DFT results

rev-vdW-DF2 gives Zr2TiMoS8 [P2/m] (+2% uniaxial strain along [100]) a V/N of 20.2 A^3/atom.

PBE+D4 predicts that AlGaMgO4 [Imma, No. 74] has a hole effective mass (harmonic mean over directions) of 1.647 m_e.

DFT (r2SCAN) predicts that O4RuTi [P-42_1m, No. 113] (uniaxial [001] strain of -0.5%) has a computed energy band gap of 0.00 eV.

DFT-LDA predicts that realgar (arsenic(II) sulfide) [P2_1/c, No. 14] has a hole effective mass (harmonic mean over directions) of 1.156 m_e.

MACE-MPA-0 (machine-learned potential) gives N5V3Zr2 [R-3m, No. 166] a bulk modulus B_0 of 245 GPa.

DFT (PBEsol) gives AlInN2 [R-3m, No. 166] a C33 of 469.3 GPa, a C44 of 121.6 GPa, a Poisson's ratio (Voigt–Reuss–Hill average) of 0.240, a longitudinal wave speed c_L in a polycrystal of 7.638 km s⁻¹, a transverse wave speed c_T in a polycrystalline solid of 4.465 km s⁻¹ and a θ_D^el of 674.9 K.

DFT (PBEsol) gives Al3B2N6Sc [Cm, No. 8] a calculated density of 3.164 g/cm^3, a mean nearest-neighbour (NN) spacing of 1.678 Å, a unit-cell parameter a of 11.76 Å, a lattice constant b of 2.800 Å, a c of 7.822 Å and an interaxial angle β in the conventional cell of 109.3 deg.

DFT (PBEsol) gives a nanosheet of BrGe2IP2Sn2 a unit-cell parameter a of 3.865 Å, a lattice constant b of 4.490 Å, a mean nearest-neighbour (NN) spacing of 2.599 Å and a distance between the outermost atomic planes of 9.136 Å.

SevenNet-l3i5+D3(BJ) (machine-learned potential) predicts that Na2NbO6Ta [P4mm, No. 99] has a V/N of 12.6 A^3/atom.

PBE+rVV10L gives NbMo2S3Se3 [P3m1] (+2.25% biaxial strain in the (0001) plane, other dimensions held) a computed energy band gap of 0.00 eV.

RPBE predicts that InGa2AlS6 [R3] has a computed smallest valence-to-conduction band gap at the same k-point of 1.421 eV.

hybrid DFT (HSE06) predicts that Ti2SiGeO8 [Immm] has a computed energy band gap of 2.80 eV.